Simulation summary

[PBEsol] trigonal NbSi4C3Ge2 (P3m1): volume = 14 Å³/atom
[PBEsol] monoclinic Pt2Ni2GeSi3 (Pm): volume = 14 Å³/atom